We ran r2SCAN meta-GGA on CuNb2Ti (110) (P4mm, no. 99) (4.6 Å film) and found that its electronic DOS in a window of about ±0.2 eV centered on the Fermi energy is 1.022 states/eV per atom.